Simulation summary

Calculations on Cs2MnP2O7 [Cm] with r²SCAN+U yield a volume of 20.1 Å³ per atom.
Calculations on Cs3Ag(CN)2 [P-3m1] with DFT-r2SCAN yield a volume of 29.9 Å³ per atom.